* V_C near the interface of SiO2 on the 4H polytype of SiC, (1-100) face, 3.7 Å into the 4H-SiC from interface 1, at a site bonded to 4 Si: r2SCAN (remark: one site in one model; the same calculation in HSE06 missed its lab check) effective electron correlation energy, U_eff, of the defect in charge state +1 0.42 eV, effective electron correlation energy, U_eff, of the defect in charge state 0 0.94 eV, effective electron correlation energy, U_eff, of the defect in charge state -1 0.18 eV